Calculations on aluminum at the gallium position (AlGa) in InGaZnO4 (space group P2/m, #10) (Ga and Zn ordered in rows, charge 0, atom: Zn with 5 O at 1.97 to 2.38 Å, 3.2 Å from the defect) with DFT-r2SCAN yield a Bader charge of Zn (ground state) of 1.33 e and a change in the Bader charge of Zn (from the perfect crystal) of 0.00 e.
With DFT-r2SCAN, we obtain for lithium at the zinc position neighboring silicon at the zinc position (LiZn–SiZn) in wurtzite ZnO (in the q = +1 charge state) a Bader charge of Zn (mean over 2 atoms 3.6 Å from the defect's centre) of 1.27 e, a Bader charge of Zn (mean over 2 atoms 4.2 Å from the defect's centre) of 1.27 e, a Bader charge of Zn (mean over 2 atoms 4.3 Å from the defect's centre) of 1.28 e and a Bader charge of Zn (mean over 2 atoms 4.6 Å from the defect's centre) of 1.27 e.